Calculated properties

Within r²SCAN, Al on Hf's site next to La on Hf's site in HfZrO4 (Pc) (polar orthorhombic phase, Hf and Zr in alternate (001) planes, charge -2, atom: O with 1 Al at 1.85 Å, 1 Zr at 2.04 Å and 1 La at 2.31 Å, 1.8 Å from the defect) is found to have a net Bader charge on O in the ground state of -1.43 e and a defect-induced change in the Bader charge on oxygen of -0.11 e.

Within HSE06 on r2SCAN geometries, a Ga atom (neighbours O at 1.86, 1.89, 2.01 and 2.17 Å; H at 1.62 Å; nearest metal In at 3.28 Å; 1.62 Å from the defect) at an O vacancy holding one H (charge -1; as H on metal; the missing O was bonded to 2 In and 2 Ga; nearest metals Ga at 1.8 Å, In at 2.4 Å, Ga at 2.5 Å, In at 3.1 Å and In at 3.3 Å) in amorphous phase of In-Ga-Zn-O with 2:3:1 cation stoichiometry (remark: such values missed their lab check; a learned potential made the glass; it may ionize in a larger cell; metals trap two of the electrons, and in HSE06 such forms are almost never as stable as charge +1) is found to have a gallium-71 quadrupolar coupling C_Q of -23.1 MHz and an asymmetry parameter η of the electric field gradient tensor of 0.54.